First-principles data

* 2H-tungsten(IV) telluride, two-dimensional crystal, 1 layer: vdW-DF-cx electron affinity 3.74 eV
* trigonal PtPBr (space group P3m1, No. 156), two-dimensional crystal, 2 layers: optB88-vdW (remark: doubtful) electron affinity 4.71 eV
* matlockite-type BaFI (space group P4/nmm), (100) surface, 6.9 Å film: DFT (PBEsol) electron affinity 1.57 eV
* InAl2P3 (space group Imm2), (010) surface, 5.9 Å film: DFT (PBEsol) electron affinity 5.22 eV
* chalcopyrite Ga2PAs (space group I-42d), (110) surface, 9.8 Å film: HSE06@PBE electron affinity 4.06 eV
* cubic diamond (carbon), (111)-oriented surface, 12.3 Å film, hydrogen-capped: RPBE electron affinity 0.85 eV
* rhombohedral SnGeSSe (space group R3m, No. 160), (11-20)-oriented surface, 4.0 Å film: DFT (r2SCAN) electron affinity 3.67 eV
* beta-RuP4 (space group P-1), (001) surface, 18.8 Å film: DFT (LDA) electron affinity 4.90 eV
* 2H ε-gallium monoselenide, two-dimensional crystal, 2 layers: HSE06@PBE electron affinity 3.59 eV; vs expt.: GaSe (phase not stated): electron affinity = 3.35 eV
* rhombohedral AlGaO3 (space group R-3, No. 148), (0001)-oriented surface, 13.3 Å film: DFT (PBEsol) electron affinity 2.90 eV
* monoclinic SnGe4 (space group C2/m, No. 12), (100)-oriented surface, 12.1 Å film, hydrogen-capped: DFT (PBE) electron affinity 4.08 eV
* rhombohedral GeBi2Te4 (space group R-3m, No. 166), two-dimensional crystal, 1 layer: DFT (PBE) electron affinity 4.17 eV